Calculated properties

Formula; System; Functional; Remark; Result
pristine aluminum (111) substrate; "surface Al atom (bonded to 7 Al, and to N of the adsorbate; 0.3 Å above the adsorbate-free surface's top heavy atom) beside intact adsorbed N2H4, areal coverage of 0.91 per square nanometer"; PBEsol ΔSCF on r2SCAN+rVV10 geometries; its lab check passed, but had no case like this; "Al 2p3/2 binding energy (referenced to the Fermi level, calibrated to one measured line) 73.03 eV; Al 2p3/2 binding energy shift relative to the substrate peak 0.39 eV"
AlN(0001) with a 3:4 ratio of adsorbed F to top-layer Al; "surface Al atom (bonded to F and 3 N; 1.7 Å below the adsorbate-free surface's top heavy atom; one of 3 alike) beside intact adsorbed pyridine, areal coverage of 1.00 per square nanometer"; HSE06 ΔSCF on r2SCAN+rVV10 geometries; "its lab check passed, but had no case like this; the slab has an unscreened polarization field; the slab's own field lowers the top's lines by roughly 0.55 eV against the substrate's; its calibration, in a metal, may not carry over; a bond of the surface opens"; Al 2p3/2 BE (vs. E_vac of the adsorbate-free surface, one-point calibration to experiment) 79.77 eV
bare α-Al2O3(1-102); "surface Al atom (bonded to 5 O, and to O of the adsorbate; 0.1 Å below the adsorbate-free surface's top heavy atom; one of 2 alike) beside intact adsorbed acetic acid, coverage 0.82 per nm²"; PBEsol ΔSCF on r2SCAN+rVV10 geometries; "its calibration, in a metal, may not carry over; at best metastable, as a reacted form is lower"; Al 2p3/2 BE (vs. E_vac of the adsorbate-free surface, one-point calibration to experiment) 78.96 eV